r²SCAN run on Mo [Im-3m], in uniaxial strain normal to (100), lateral lattice held finished: separation of the neighboring molybdenum atoms pulled apart most under tensile loading to 0% strain = 3.151 angstrom, separation of the neighboring molybdenum atoms pulled apart most under tensile loading to 1.2% strain = 3.189 angstrom, separation of the neighboring molybdenum atoms pulled apart most under tensile loading to 3% strain = 3.246 angstrom, separation of the neighboring molybdenum atoms pulled apart most under tensile loading to 6% strain = 3.340 angstrom, separation of the neighboring molybdenum atoms pulled apart most under tensile loading to 9% strain = 3.435 angstrom